Calculated properties

compound & case & functional & result \\
\hline
reactant complex of the gas-phase oxidative addition Ir(C2H4)(acac) + SiH2Cl2 → IrH(SiHCl2)(C2H4)(acac) & singlet; acac: acetylacetonate & ωB97X-D3(BJ) & entropy change from the isolated reactants at 298 K and 1 bar -182.2 J/(mol K); internuclear distance R(Ir–Cl) of the additional bond between the two reactant fragments 2.32 Å; MBO(Ir–Cl) for the additional bond between reactants 1 and 2 0.77; net Hirshfeld charge on the first reactant moiety 0.29 e \\
product complex of the gas-phase ligand exchange Co(tmeda)Cl2 + Zn(C2H5)2 → Co(tmeda)(C2H5)Cl + Zn(C2H5)Cl & quartet; tmeda: tetramethylethylenediamine & ωB97X-D3(BJ) & entropy change from the isolated reactants at 298 K and 1 bar -189.0 J/(mol K); internuclear distance R(Cl–Zn) of the additional bond between the two reactant fragments 2.44 Å; MBO(Cl–Zn) for the additional bond between reactants 1 and 2 0.41; net Hirshfeld charge on the first reactant moiety 0.08 e; fragment spin population of reactant 1 2.84 \\